Simulation summary

TASK predicts that V_O near the amorphous-Al$_{2}$O$_{3}$/ZnO(11$\bar{2}$0) interface (2.3 Å into the ZnO from interface 1, at a site bonded to 4 Zn) (remark: one site in one model; the same calculation in HSE06 missed its lab check) has an E$_{t}$ − E$_{v}$ (+2/0), ZnO of 1.18 eV.
r2SCAN+rVV10 gives wurtzite ZnO doped with 8.33% Cd on the cation sites ((0001) film at 0% biaxial strain, one quasi-random Zn44Cd4O48 cell, uniform polarization reversal through the layered hexagonal structure) an average anion displacement during polarization switching, measured against the cations of 1.252 Å and a path-averaged Z* per anion of -2.00 e.
HSE06 on r2SCAN geometries gives an O atom (bonded to 2 In and 1 Zn; 2.97 Å from the defect) at an O vacancy (charge 0; the missing O was bonded to 3 In and 1 Zn; nearest metals In at 2.0 Å, In at 2.1 Å, Zn at 2.5 Å, In at 2.7 Å and Zn at 2.9 Å) in amorphous In-Ga-Zn-O (In:Ga:Zn = 3:1:1) (remark: such values missed their lab check; a learned potential made the glass; it may ionize in a larger cell) a ¹⁷O quadrupole coupling C_Q (eQV_zz/h) of 4.68 MHz.
HSE06 on r2SCAN geometries gives an O atom (bonded to 3 Ga; 2.66 Å from the defect) at an O vacancy (charge 0; the missing O was bonded to 3 Ga; nearest metals Ga at 1.3 Å, Ga at 1.4 Å, Ga at 3.0 Å, Ga at 3.2 Å and Ga at 3.5 Å) in a-GaZnO (Ga:Zn = 5:1) (remark: such values missed their lab check; a learned potential made the glass; includes a lasting rearrangement of the glass) a ¹⁷O quadrupole coupling C_Q (eQV_zz/h) of 6.74 MHz.